With HSE06 on r2SCAN geometries, we obtain for a Ga atom (bonded to 4 O; 3.42 Å from the defect) at interstitial H (charge -1; as H on metal; nearest metals Ga at 1.6 Å, In at 2.7 Å, Ga at 2.7 Å, Ga at 2.9 Å and Zn at 2.9 Å) in low-density non-crystalline InGaZnO4 (mass density 5.24 g/cm³) (remark: such values missed their lab check; a learned potential made the glass; usually not the lowest form at this charge) a quadrupole coupling C_Q of ⁷¹Ga of -7.9 MHz.